First-principles data

compound & system & theory & lowest Wiberg bond order from Co to the ligand's phosphoryl O & highest Wiberg bond order from Co to the ligand's phosphoryl O & lowest Co–OH2 Wiberg bond index & highest WBI among the Co–H2O bonds \\
\hline
[Co(C$_2$H$_6$O$_7$P$_2$)(H$_2$O)$_4$] species in an aqueous medium & octahedral, quartet, ligand bound by 2 phosphoryl O, protonated at alcohol O and phosphoryl O ×2; ligand, in any protonation state: 1-hydroxyethane-1,1-diphosphonate & ωB97M-V/SMD//B3LYP-D4 with no outer waters & 0.17 & 0.18 & 0.15 & 0.16 \\